Computed values

| Crystal | Case | Method | Remark | Log10 of the reverse rate constant in s⁻¹ (250 °C) |
|---|---|---|---|---|
| clean W(110) | reaction Hf(NEtMe)4 → C12H31HfN4* + H* (by C-H scission; Hf(NEtMe)4 = tetrakis(ethylmethylamido)hafnium) at a full inhibitor layer of butanal (bound by butanal → C4H7O* + ½ H2; 4.0 per nm²), less one molecule per cell,, 1.48 nm² cell, gas at 10 Pa | transition-state theory on optB88-vdW//r²SCAN+rVV10 | not checked against measurements; a product has no bond to the surface, and might desorb; with estimated vibrations | 7.4 |